DFT results

r2SCANh gives Ba2HgWO6 (space group Fm-3m, #225) a net moment of 0.00 μB per atom.
r2SCAN gives HfZrZn6 (space group Fm-3m, #225) a net moment of 0.00 μB per atom.
r2SCAN+rVV10 gives SrZrTe3 (space group Pnma, #62) a net moment of 0.00 μB per atom.
r2SCAN gives SrThN4 (space group C2/m, #12) a net moment of 0.00 μB per atom.
r2SCAN predicts that NaFeSe2 (space group Pmc21, #26) has a net moment of 0.00 μB per atom.
r2SCAN predicts that Li2CaGeO4 (space group Pc, #7) has a net moment of 0.00 μB per atom.
r2SCAN gives Lu2Ni15Zn2 (space group R-3m, #166) a net moment of 0.30 μB per atom.
r2SCANh gives CuB4S2 (space group F23, #196) a net moment of 0.00 μB per atom.
r2SCAN predicts that Sr2NiRhO6 (space group Fm-3m, #225) has a net moment of 0.00 μB per atom.
r2SCAN gives Sc3Mg2ZrSi4 (space group Amm2) a net moment of 0.00 μB per atom.
r2SCAN+rVV10 gives Tl2Sb2S (space group R3m, #160) a net moment of 0.00 μB per atom.
PBE gives Ba2MgAs2 (space group Ibam, #72) a net moment of 0.00 μB per atom.
r2SCAN+rVV10 gives HfTaSe (space group P4/mmm) a net moment of 0.00 μB per atom.
r2SCAN gives Ca3Pb4Hg3S10 (space group Pm) a net moment of 0.00 μB per atom.
HSE06 gives Cs2NaI (space group R-3m) a net moment of 0.00 μB per atom.
r2SCAN gives LaNi2Si2N (space group I4/mmm, #139) a net moment of 0.00 μB per atom.
r2SCAN predicts that Lu2MgTiO6 (space group P21/c) has a net moment of 0.00 μB per atom.
r2SCAN predicts that V4MnRu4Sn (space group R-3m, #166) has a net moment of 0.04 μB per atom.
r2SCAN gives chalcopyrite NaPN2 a net moment of 0.00 μB per atom.
r2SCAN gives Ca3HgTl (space group I4mm, #107) a net moment of 0.00 μB per atom.
PBE predicts that Mn2NCl (space group R-3m, #166) has a net moment of 0.00 μB per atom.
r2SCAN gives Tl2AgCuTe2 (space group P4/nmm, #129) a net moment of 0.00 μB per atom.
HSE06 gives BeAl2O4 (space group P63mc, #186) a net moment of 0.00 μB per atom.
r2SCAN+rVV10 gives WBPS2 (space group P-3m1, #164) a net moment of 0.00 μB per atom.